Calculated properties

Ru1 V3(001) surface [Cmcm] (8.4 Å thin film) was studied in vdW-DF3-opt1, where its work function φ equals 4.84 eV. Within DFT-PBEsol, the (001) surface of InSn2 [I4/mmm] (7.4 Å film) is found to have a work function φ of 4.04 eV. Al1 Cu5 Pt6(010) surface [Cmmm] (11.7 Å thin film) was studied in r2SCAN+SOC, where its work function φ equals 5.09 eV. As1 Ir1 Te1(100) surface [Pmn2₁] (13.8 Å thin film) was studied in DFT (LDA), where its work function φ equals 5.12 eV. Within optB88-vdW, Mo1 Sb1 Ti2(110) surface [P4/mmm] (12.0 Å thin film) is found to have a work function φ of 4.57 eV. Within mBEEF, Pd1 Pt3 W2(110) surface [Pmm2] (9.0 Å thin film) is found to have a work function φ of 5.41 eV. N1 O1 Y2(101̄0) surface [R3̄m] (9.8 Å thin film) was studied in HISS, where its work function φ equals 3.33 eV. Al1 Au1 Ti1(110) surface [I4mm] (6.2 Å thin film) was studied in r2SCAN+rVV10, where its work function φ equals 4.43 eV.